Compound  Space group  Method  Formation energy [eV per atom]
Hf2Ti2Cd2AlGa  Pmm2  PBEsol  -0.25
Pb₂SiS₄  P2₁/m  r2SCAN  -0.75